First-principles data

[LDA] orthorhombic BaSrSnTiO6 (Pmm2): ΔHf = -3.1 eV/atom
[PBE] Mg2SSe (P3m1) (remark: doubtful: it includes the strain energy of another functional's geometry): ΔHf = -1.3 eV/atom
[SCAN] AlHf2TaO8 (I-4) (remark: doubtful: it includes the strain energy of another functional's geometry): ΔHf = -3.5 eV/atom
[PBE] orthorhombic GeSiO4 (C2221): ΔHf = -2.2 eV/atom
[PBE] orthorhombic Ru5Co3Ni2 (Cmmm): ΔHf = 0.2 eV/atom
[LDA] fluorite-type PtSn2 (remark: doubtful: it includes the strain energy of another functional's geometry): ΔHf = -0.4 eV/atom
[r2SCAN] PtNi3Si4 (Pmc21): ΔHf = -0.5 eV/atom
[PET-OMat-S (machine-learned potential)] hexagonal WReS2Te2 (P-6m2) (remark: doubtful: it includes the strain energy of another functional's geometry): ΔHf = -0.2 eV/atom